Simulation summary

compound  symmetry  method  electronic DOS at the Fermi energy [per eV per atom]
Ba6Se5  #12  r²SCAN+rVV10  0.40
ScMg2Cu  #63  DFT (r2SCAN)  0.66